Calculated properties

Calculations on the (111) facet of L21 FeRu₂Si (outermost layer a half layer of Si, subsurface Ru) with r²SCAN yield a half the trace of the surface stress tensor (tensile positive) of 1.7 N/m.

With r²SCAN, we obtain for the (100) facet of Heusler MnNi₂Sb (outermost layer a half layer of MnSb, subsurface 2 Ni) a half the trace of the surface stress tensor (tensile positive) of 0.5 N/m.

With r²SCAN, we obtain for the (21-34) facet of In₆O₁₂Sb [R-3] (outermost layer InO₃, subsurface In₄SbO₆) a half the trace of the surface stress tensor (tensile positive) of 1.6 N/m.

With r²SCAN, we obtain for the (10-10) facet of Ca₉Ge₃N₂ [P-3m1] (outermost layer a half layer of CaGe, subsurface 2 Ca) a half the trace of the surface stress tensor (tensile positive) of 0.0 N/m.

Calculations on the (10-11) surface of Mg3Au [P-3c1] (ending in half a plane of MgAu over Mg) with r²SCAN yield a half the trace of the surface stress tensor (tensile positive) of 0.4 N/m.

With r²SCAN, we obtain for the (102) facet of GeHMnNd [P4/nmm] (outermost layer MnH, subsurface Ge) a half the trace of the surface stress tensor (tensile positive) of 0.4 N/m.

With r²SCAN, we obtain for the (101) facet of lanthanum bismuth copper sulfide La₂BiCuS₅ [Pnma] (outermost layer LaS, subsurface Bi) a half the trace of the surface stress tensor (tensile positive) of -0.8 N/m.

Calculations on the (11-1) facet of silver platinum fluoride AgPtF₅ [C2/c] (outermost layer Ag, subsurface F) with r²SCAN yield a half the trace of the surface stress tensor (tensile positive) of -0.1 N/m.

Calculations on the (112) facet of Ba-Zn-Al compound BaZn₂Al₂ [I4/mmm] (outermost layer Zn, subsurface BaAl₂) with r²SCAN yield a half the trace of the surface stress tensor (tensile positive) of 1.0 N/m.

With r²SCAN, we obtain for the (301) facet of Co-Pd compound CoPd₈ [I4/mmm] (outermost layer CoPd₈, subsurface CoPd₈) a half the trace of the surface stress tensor (tensile positive) of 2.2 N/m.

Calculations on the (0001) facet of zirconium aluminum carbide Zr₃Al₄C₆ [R-3m] (outermost layer Al, subsurface C) with r²SCAN yield a half the trace of the surface stress tensor (tensile positive) of 2.5 N/m.

With r²SCAN, we obtain for the (001) facet of Ba-In-Sn compound Ba₂InSn [P2₁/m] (outermost layer Ba, subsurface Sn) a half the trace of the surface stress tensor (tensile positive) of 0.3 N/m.